Calculated properties

* HCO on W(110): rev-vdW-DF2 shortest bond from adsorbate C to surface W 2.13 Å, shortest bond from adsorbate O to surface W 2.05 Å, C-H bond length within the adsorbate 1.10 Å, C-O bond length within the adsorbate 1.47 Å